DFT results

When the aqueous conversion of [Co(C2H7O7P2)(H2O)4]⁺ (octahedral, quartet, ligand bound by 2 phosphoryl O, protonated at alcohol O and phosphoryl O ×3) to [Co(C2H7O7P2)(H2O)5]⁺ (octahedral, quartet, ligand bound by 1 phosphoryl O, protonated at alcohol O and phosphoryl O ×3) (balanced by liquid water; ligand, in any protonation state: 1-hydroxyethane-1,1-diphosphonate) is calculated with ωB97M-V/SMD//B3LYP-D4 with 12 explicit outer waters and a learned potential's vibrations (remark: not checked against measurements; unsure by about 10 kJ/mol), the ΔG° at 25 °C is 5.0 kJ/mol.

When the aqueous conversion of [Ta(C2O4)(OH)3(H2O)] (octahedral, singlet, ligand bound by 2 carboxyl O) to [Ta(C2O4)(OH)3(H2O)2] (pentagonal bipyramidal, singlet, ligand bound by 2 carboxyl O) (balanced by liquid water; ligand, in any protonation state: oxalate) is calculated with ωB97M-V/SMD//B3LYP-D4 with 12 explicit outer waters and a learned potential's vibrations (remark: not checked against measurements; unsure by about 10 kJ/mol), the ΔG° at 25 °C is 7.0 kJ/mol.

We ran ωB97M-V/SMD//B3LYP-D4 with 12 explicit outer waters and a learned potential's vibrations on the aqueous conversion of [Hg(NH2OH)(H2O)5]²⁺ (octahedral, singlet, ligand bound by 1 amine N, protonated at O on N) to [Hg(NH2OH)(H2O)3]²⁺ (seesaw, singlet, ligand bound by 1 amine N, protonated at O on N) (balanced by liquid water; ligand, in any protonation state: hydroxylamine) (remark: not checked against measurements; unsure by about 10 kJ/mol) and found that its ΔG° at 25 °C is 3.0 kJ/mol.

We ran r2SCAN-D4/SMD//B3LYP-D4 with no outer waters on the aqueous conversion of [Cd(OH)(H2O)5]⁺ (octahedral, singlet) to [Cd(OH)(H2O)3]⁺ (tetrahedral, singlet) (balanced by liquid water) (remark: not checked against measurements) and found that its ΔG° at 25 °C is 15.7 kJ/mol.

When the aqueous conversion of [GaCl3(H2O)] (tetrahedral, singlet) to [GaCl3(H2O)2] (trigonal bipyramidal, singlet) (atom balance closed with H2O(liq)) is calculated with ωB97M-V/SMD//B3LYP-D4 with no outer waters (remark: not checked against measurements), the ΔG° at 25 °C is 6.8 kJ/mol.

When the aqueous conversion of [Al(C2H5O7P2)(OH)(H2O)3]⁻ (octahedral, singlet, ligand bound by 2 phosphoryl O, protonated at alcohol O and phosphoryl O) to [Al(C2H5O7P2)(OH)(H2O)2]⁻ (trigonal bipyramidal, singlet, ligand bound by 2 phosphoryl O, protonated at alcohol O and phosphoryl O) (balanced by liquid water; ligand, in any protonation state: 1-hydroxyethane-1,1-diphosphonate) is calculated with LC-ωPBE-D3(BJ)/SMD//B3LYP-D4 with no outer waters (remark: not checked against measurements), the ΔG° at 25 °C is 0.3 kJ/mol.

When the aqueous conversion of [NbOF(OH)4]²⁻ (octahedral, singlet) to [NbO2F(OH)2]²⁻ (trigonal bipyramidal, singlet) (balanced by liquid water) is calculated with LC-ωPBE-D3(BJ)/SMD//B3LYP-D4 with no outer waters (remark: not checked against measurements), the ΔG° at 25 °C is 2.0 kJ/mol.

When the aqueous conversion of [Sr(OH)2(H2O)6] (distorted square antiprismatic, singlet) to [Sr(OH)2(H2O)4] (trigonal prismatic, singlet) (balanced by liquid water) is calculated with LC-ωPBE-D3(BJ)/SMD//B3LYP-D4 with no outer waters (remark: not checked against measurements), the ΔG° at 25 °C is 5.7 kJ/mol.

When the aqueous conversion of [MoO2(H2PO4)2(H2O)2] (distorted octahedral, singlet, ligand bound by 2 phosphoryl O, protonated at phosphoryl O ×4) to [MoO2(H2PO4)2(H2O)] (octahedral, singlet, ligand bound by 3 phosphoryl O, protonated at phosphoryl O ×4) (balanced by liquid water; ligand, in any protonation state: phosphate) is calculated with r2SCAN-D4/SMD//B3LYP-D4 with no outer waters (remark: not checked against measurements), the ΔG° at 25 °C is 8.5 kJ/mol.

We ran r2SCAN-D4/SMD//B3LYP-D4 with no outer waters on the aqueous conversion of [Fe(NH2OH)(H2O)5]²⁺ (octahedral, quintet, ligand bound by 1 O on N, protonated at amine N) to [Fe(NH2OH)(H2O)5]²⁺ (octahedral, quintet, ligand bound by 1 O on NH, protonated at coordinated O on N) (ligand, in any protonation state: hydroxylamine) (remark: not checked against measurements) and found that its ΔG° at 25 °C is 23.2 kJ/mol.

We ran PBE0-D3(BJ)/SMD//B3LYP-D4 with no outer waters on the aqueous conversion of [Hg(C2H8N2)(H2O)3]²⁺ (distorted square pyramidal, singlet, ligand bound by 2 amine N) to [Hg(C2H9N2)(OH)(H2O)]²⁺ (T-shaped, singlet, ligand bound by 1 amine N, protonated at amine N) (balanced by liquid water; ligand, in any protonation state: ethylenediamine) (remark: not checked against measurements) and found that its ΔG° at 25 °C is -24.3 kJ/mol.

When the aqueous conversion of [Zn(HS)(H2O)4]⁺ (distorted trigonal bipyramidal, singlet) to [Zn(HS)(H2O)3]⁺ (tetrahedral, singlet) (balanced by liquid water; ligand, in any protonation state: sulfide) is calculated with ωB97M-V/SMD//B3LYP-D4 with no outer waters (remark: not checked against measurements), the ΔG° at 25 °C is 0.1 kJ/mol.